Calculated properties

1. first transition state in the aqueous cleavage of the Si-Si bond of Si(SiH3)2(OH)-SiH3 (a cluster model of silicon) by F⁻, 3 further explicit waters, etchant at 1 mol/L, associative path; at this point: Si-F forms: ωB97M-V/SMD//B3LYP-D4 Wiberg bond index (WBI) for the Si-Si bond to the departing group 0.89, IAO charge on the central Si atom 0.64 e, IAO-derived partial atomic charge on the Si being displaced 0.26 e, WBI of the forming Si–F bond 0.20
2. the second transition state in the aqueous cleavage of the Si-Si bond of Si(SiH3)2(OH)-SiH3 (a cluster model of silicon) by HF2⁻, 2 further explicit waters, etchant at 1 mol/L, associative path; at this point: Si-Si breaks: ωB97M-V/SMD//B3LYP-D4 Wiberg bond index (WBI) for the Si-Si bond to the departing group 0.06, IAO charge on the central Si atom 1.11 e, IAO-derived partial atomic charge on the Si being displaced -0.26 e
3. the first intermediate in the aqueous cleavage of the Si-Si bond of SiH2-SiH2 in the ring SiH2(SiH2)4 (a cluster model of amorphous silicon) by F⁻, 3 further explicit waters, etchant at 1 mol/L, associative path; at this point: adduct: ωB97M-V/SMD//B3LYP-D4 Wiberg bond index (WBI) for the Si-Si bond to the departing group 0.98, IAO charge on the central Si atom 0.39 e, IAO-derived partial atomic charge on the Si being displaced 0.20 e, WBI of the newly formed Si–F bond 0.22
4. first transition state in the aqueous cleavage of the Si-Si bond of SiH(SiH3)(OH)-SiH3 (a cluster model of silicon) by F⁻, 3 further explicit waters, etchant at 1 mol/L, associative path; at this point: Si-F forms: ωB97M-V/SMD//B3LYP-D4 Wiberg bond index (WBI) for the Si-Si bond to the departing group 0.94, IAO charge on the central Si atom 0.76 e, IAO-derived partial atomic charge on the Si being displaced 0.34 e, WBI of the forming Si–F bond 0.20
5. first transition state in the aqueous oxidation of the Si-Si bond of SiH2(OH)-SiH2F (a cluster model of silicon) by H2O2, 3 further explicit waters, etchant at 1 mol/L, multistep oxidation; at this point: Si-O forms and H transfer: ωB97M-V/SMD//B3LYP-D4 Wiberg bond index (WBI) for the Si-Si bond to the departing group 0.93, IAO charge on the central Si atom 0.78 e, IAO-derived partial atomic charge on the Si being displaced 0.87 e
6. the first intermediate in the aqueous cleavage of the Si-Si bond of SiH(SiH3)2-SiH3 (a cluster model of silicon) by water (helped by F⁻), 3 further explicit waters, etchant at 1 mol/L, associative path; at this point: adduct: ωB97M-V/SMD//B3LYP-D4 Wiberg bond index (WBI) for the Si-Si bond to the departing group 0.96, IAO charge on the central Si atom 0.38 e, IAO-derived partial atomic charge on the Si being displaced 0.33 e, WBI of the newly formed Si–O bond 0.38
7. first transition state in the aqueous oxidation of the Si-Si bond of Si(OSiH3)(SiH3)2-SiH3 (a cluster model of silicon under its native oxide) by H2O2, 3 further explicit waters, etchant at 1 mol/L, multistep oxidation; at this point: Si-O forms and 2 H transfers: ωB97M-V/SMD//B3LYP-D4 Wiberg bond index (WBI) for the Si-Si bond to the departing group 0.94, IAO charge on the central Si atom 0.54 e, IAO-derived partial atomic charge on the Si being displaced 0.36 e, WBI of the forming Si–O bond 0.34
8. second intermediate in the aqueous oxidation of the Si-Si bond of SiH2(OH)-Si(SiH3)(GeH3)2 (a cluster model of SiGe) by H2O2, 3 further explicit waters, etchant at 1 mol/L, multistep oxidation; at this point: adduct: ωB97M-V/SMD//B3LYP-D4 Wiberg bond index (WBI) for the Si-Si bond to the departing group 0.94, IAO charge on the central Si atom 0.84 e, IAO-derived partial atomic charge on the Si being displaced -0.12 e
9. first transition state in the aqueous oxidation of the Si-Si bond of SiH2(OH)-SiH(SiH3)2 (a cluster model of silicon) by peracetic acid, 3 further explicit waters, etchant at 1 mol/L, multistep oxidation; at this point: Si-O forms and H transfer: ωB97M-V/SMD//B3LYP-D4 Wiberg bond index (WBI) for the Si-Si bond to the departing group 0.93, IAO charge on the central Si atom 0.90 e, IAO-derived partial atomic charge on the Si being displaced -0.04 e, WBI of the forming Si–O bond 0.21
10. second transition state in the aqueous cleavage of the Si-Si bond of Si(SiH3)2(OH)-SiH3 (a cluster model of silicon) by two HF, 3 further explicit waters, etchant at 1 mol/L, its parts already together, associative path; at this point: Si-Si breaks: ωB97M-V/SMD//B3LYP-D4 Wiberg bond index (WBI) for the Si-Si bond to the departing group 0.09, IAO charge on the central Si atom 1.07 e, IAO-derived partial atomic charge on the Si being displaced -0.26 e
11. second transition state in the aqueous cleavage of the Si-Si bond of SiH2(OH)-Si(SiH3)2GeH3 (a cluster model of SiGe) by F⁻, 3 further explicit waters, etchant at 1 mol/L, associative path; at this point: Si-Si breaks: ωB97M-V/SMD//B3LYP-D4 (remark: the vibrations don't confirm a saddle) Wiberg bond index (WBI) for the Si-Si bond to the departing group 0.59, IAO charge on the central Si atom 1.19 e, IAO-derived partial atomic charge on the Si being displaced -0.31 e
12. first transition state in the aqueous cleavage of the Si-Si bond of Si(SiH3)F2-SiH3 (a cluster model of silicon) by water (helped by H3PO4), 3 further explicit waters, etchant at 1 mol/L, associative path; at this point: Si-O forms and H transfer: ωB97M-V/SMD//B3LYP-D4 Wiberg bond index (WBI) for the Si-Si bond to the departing group 0.94, IAO charge on the central Si atom 1.12 e, IAO-derived partial atomic charge on the Si being displaced 0.35 e, WBI of the forming Si–O bond 0.31
13. first intermediate in the aqueous cleavage of the Si-Si bond of Si(OH)3-SiH3 (a cluster model of silicon) by HF, 4 further explicit waters, etchant at 1 mol/L, associative path; at this point: adduct: ωB97M-V/SMD//B3LYP-D4 Wiberg bond index (WBI) for the Si-Si bond to the departing group 0.87, IAO charge on the central Si atom 1.57 e, IAO-derived partial atomic charge on the Si being displaced 0.26 e, WBI of the newly formed Si–F bond 0.45
14. first transition state in the aqueous cleavage of the Si-Si bond of Si(OH)3-SiH3 (a cluster model of silicon) by water (helped by H3PO4), 3 further explicit waters, etchant at 1 mol/L, associative path; at this point: Si-O forms: ωB97M-V/SMD//B3LYP-D4 Wiberg bond index (WBI) for the Si-Si bond to the departing group 0.86, IAO charge on the central Si atom 1.54 e, IAO-derived partial atomic charge on the Si being displaced 0.23 e, WBI of the forming Si–O bond 0.22
15. the intermediate in the aqueous oxidation of the Si-Si bond of Si(OSiH3)(SiH3)2-SiH3 (a cluster model of silicon under its native oxide) by peracetic acid, 3 further explicit waters, etchant at 1 mol/L, multistep oxidation; at this point: adduct: ωB97M-V/SMD//B3LYP-D4 Wiberg bond index (WBI) for the Si-Si bond to the departing group 0.95, IAO charge on the central Si atom 0.54 e, IAO-derived partial atomic charge on the Si being displaced 0.36 e
16. third intermediate in the aqueous oxidation of the Si-Si bond of Si(SiH3)F2-SiH3 (a cluster model of silicon) by HO2⁻, 3 further explicit waters, etchant at 1 mol/L, multistep oxidation; at this point: adduct: ωB97M-V/SMD//B3LYP-D4 Wiberg bond index (WBI) for the Si-Si bond to the departing group 0.91, IAO charge on the central Si atom 1.18 e, IAO-derived partial atomic charge on the Si being displaced 0.30 e, WBI of the newly formed Si–O bond 0.53